crystal & case & functional & remark & result \\
\hline
a-SiO₂ with 4.1 surface OH sites per nm² & etch step (*O)2SiF2 + HF(g) + iPrOH(g) → (*O)SiF3 + *OH + CH3(CH(CH3)(OH))(g) (HF breaking the Si-O back bond, with iPrOH as the proton's relay; once the site has reacted with 1 HF), Si site, starting coordination 2 F (1.57, 1.58 Å) + 2 O (1.60, 1.61 Å), rupture of the 1.61 Å bond, lateral cell area 1.45 nm² & transition-state theory on HSE06-D3(BJ)//r²SCAN+rVV10 with a ωB97M-V cluster correction & r2SCAN+rVV10 missed its lab check on barriers; one patch of a glass that a learned potential made; one site of one small amorphous model; the products lie above the transition state; the surface is metastable, as it has a lower form & common logarithm of the rate coefficient in s⁻¹ for crossing the barrier from the adsorbed state at 25 °C 2.8; common logarithm of the rate coefficient in s⁻¹ for crossing the barrier from the adsorbed state at 250 °C 7.1; common logarithm of the rate coefficient in s⁻¹ for crossing the barrier from the adsorbed state at 600 °C 9.4 \\
β-Si₃N₄(0001) surface with 6.0 NH₂ groups and 6.0 NH groups per nm² & etch step (*N)2(*NH)Si(OH) + H2O(g) + NH3(g) → (*N)(*NH)Si(OH)2 + *NH + NH3(g) (H2O breaking the Si-N back bond (to *N), with NH3 as the proton's relay), computational cell spanning 1.50 nm² in the surface plane & transition-state theory on HSE06-D3(BJ)//r²SCAN+rVV10 with a CCSD(T) cluster correction & r2SCAN+rVV10 missed its lab check on barriers; this method's largest rise lies between other states & common logarithm of the rate coefficient in s⁻¹ for crossing the barrier from the adsorbed state at 25 °C -28.4; common logarithm of the rate coefficient in s⁻¹ for crossing the barrier from the adsorbed state at 250 °C -11.3; common logarithm of the rate coefficient in s⁻¹ for crossing the barrier from the adsorbed state at 600 °C -2.2 \\
bare Ge(100) surface with buckled (asymmetric) dimers ordered p(2×2) & reaction WF5* → WF4* + F* (further dissociation; following WF6 → WF5* + F*; the grafted W is bonded to one Ge of the surface), cell cross-section 1.28 nm² parallel to the surface & transition-state theory on HSE06-D3(BJ)//r²SCAN+rVV10 & not checked against measurements & log10[k(100 °C)/s⁻¹] 1.7; log10[k(200 °C)/s⁻¹] 4.0; log10[k(300 °C)/s⁻¹] 5.5; log10[k(400 °C)/s⁻¹] 6.5 \\